Simulation summary

When a defect pair of the H interstitial and O incorporated on the N sublattice in h-boron nitride (Cs-symmetric defect with net charge 0, using measured cell parameters) is calculated with HSE06, the length of the defect's H-B bond is 1.190 Å and the average O–B bond length over 2 bonds to the defect O is 1.436 Å.
We ran r2SCAN on a defect pair of Se incorporated on the As sublattice and N incorporated on the As sublattice in zincblende gallium arsenide in F-43m (charge state +1) and found that its q_Bader(Ga) for one atom 1.3 Å from the defect center is 0.92 e, its mean QTAIM charge q(Ga) of 2 atoms 2.9 Å from the centre of the defect is 0.87 e, its mean QTAIM charge q(Ga) of 2 atoms 3.3 Å from the centre of the defect is 0.71 e, its mean QTAIM charge q(As) of 2 atoms 3.4 Å from the centre of the defect is -0.67 e, its q_Bader(Ga) for one atom 3.9 Å from the defect center is 0.85 e and its q_Bader(As) for one atom 4.4 Å from the defect center is -0.67 e.
We ran r2SCAN+rVV10 on SiH3N(CH3)2/Au(111) (clean surface) (undissociated, 0.86 molecules/nm²) (remark: the real surface's reconstruction is left out) and found that its Bader net charge on the adsorbed molecule or its fragments is 0.14 e and its work function change upon adsorption is -0.86 eV.
When Au incorporated on the Hf sublattice in ordered Hf0.5Zr0.5O2 in Pc (polar orthorhombic phase, Hf and Zr in alternate (001) planes, charge -2, spin 1/2, about C1 symmetry, nucleus: O with 2 Zr at 2.13 to 2.19 Å, 1 Hf at 2.20 Å and 1 Au at 2.22 Å, 2.22 Å from the atom with the most spin) is calculated with DD-PBE0 on HSE06 geometries, the isotropic ¹⁷O HFCC is -61.2 MHz, the electron–nuclear dipolar coupling constant T for ¹⁷O (A∥ = A_iso + 2T) is -14.5 MHz, the e²qQ/h for ¹⁷O is -2.08 MHz and the spin density integrated over the atom's Voronoi cell is 0.089 electrons.
We ran PBEsol on N migration by the interstitial mechanism in anatase TiO2 in I41/amd (path: the lowest for long-range travel within one plane, charge -1) (remark: not checked against measurements) and found that its diffusion barrier is 1.90 eV, its migration volume (positive if pressure raises the barrier) is -0.7 Å³, its dE_m/dε for in-plane biaxial strain, (001) plane (ε > 0 in tension) is 27 meV/%, its minimum strain derivative of the migration barrier over orientations, uniaxial stress along [100] (tensile strain positive) is -16 meV/% and its largest (most positive) strain coefficient of the migration energy among orientations, under uniaxial tension along [100] is 39 meV/%.
We ran transition-state theory on r2SCAN+rVV10 on the reaction Si-Si + CH3OH → Si-OCH3 + H-Si of one molecule with one Si-Si bond in hydrogenated amorphous silicon carbide (a-SiC:H, 42 at.% H, Si40C44H60 cell) (for a typical Si–Si bond of 2.38 Å, with 3 C and 1 Si neighbors on the attacked atom and 3 C and 1 Si on the leaving atom, whose other bonds make angles of 97°, 109° and 115° with this bond) (remark: not checked against measurements; the glass is a bond-switching model; other bonds change too; no tunnelling or back reaction) and found that its log₁₀ A (pre-exponential factor A in s⁻¹, with zero-point correction, 900 °C) is 11.2.
We ran HSE06 on C on O's site next to Ca on Al's site in alpha-Al2O3 in R-3c (charge 0, spin 1/2, about C1 symmetry, nucleus: Al with 5 O at 1.77 to 2.20 Å and 1 C at 1.94 Å, 1.94 Å from the atom with the most spin) (remark: this charge is never the stable one) and found that its quadrupole coupling constant C_Q(²⁷Al) is -8.75 MHz, its asymmetry parameter η is 0.89, its spin density integrated over the atom's Voronoi cell is 0.043 electrons, its s contribution to the site's PAW-sphere spin magnetisation is 0.011 electrons, its spin-up minus spin-down p occupation in the atom's PAW sphere is 0.019 electrons and its d-orbital spin population in the atom's PAW sphere is 0.011 electrons.
When a defect pair of Y incorporated on the Hf sublattice and Ta incorporated on the Hf sublattice in baddeleyite-type hafnium oxide (charge -1, spin 1/2, about C1 symmetry, nucleus: Hf with 7 O at 2.06 to 2.25 Å, 3.43 Å from the atom with the most spin) is calculated with r2SCAN on HSE06 geometries, the spin density integrated over the atom's Voronoi cell is 0.012 electrons.
When a Zn atom (bonded to 5 O; to 4 O without the defect; 3.19 Å from the defect) at an O vacancy (charge +2; the missing O was bonded to 2 In and 2 Zn; nearest metals Zn at 1.7 Å, In at 2.2 Å, In at 2.3 Å, Zn at 2.9 Å and Zn at 3.2 Å) in amorphous indium zinc oxide with an atomic In:Zn ratio of 1:2 is calculated with r2SCAN (remark: not checked against measurements; a learned potential made the glass; without the cell's charged background, about 0.2 eV higher per unit of positive charge; with the core hole its sign may differ), the Zn 1s XPS binding energy shift (initial-state approximation) referenced to the mean of all Zn sites in the defect-free film is -0.23 eV and the Zn 1s BE shift (initial state only, same atom, defective minus pristine) is -0.26 eV.
When a vacancy of Ca next to interstitial F in CaF2 in Fm-3m (in its lowest form at each charge) is calculated with HSE06 (remark: not checked against measurements), the (-1/-2) CTL above the VBM is 2.64 eV, the rate of change with pressure of E_T − E_V for the (-1/-2) level is 43 meV/GPa and the pressure coefficient of the (-1/-2) transition level relative to the conduction band, as depth below the CBM is 33 meV/GPa.
When the decomposition of surface-bound MoOCl4 to surface-bound MoCl4 and O on Mo(321) with 5.4 coadsorbed Si atoms per nm² (lateral cell area: 1.11 nm²) is calculated with rev-vdW-DF2 (remark: this method missed its lab check on clean surfaces' barriers; the barrier may be too high, as the path starts above the reactants' lowest state; further bonds break past the saddle), the transition-state energy referenced to the vapor-phase reactant is -3.89 eV.
We ran r2SCAN on a defect pair of a Cd monovacancy and I incorporated on the Te sublattice in cubic cadmium telluride (charge -1, atom: Te with 3 Cd at 2.77 to 2.79 Å, 2.5 Å from the defect) and found that its ground-state Bader charge of Te is -0.52 e and its Te Bader charge variation ΔQ with respect to the perfect lattice is 0.08 e.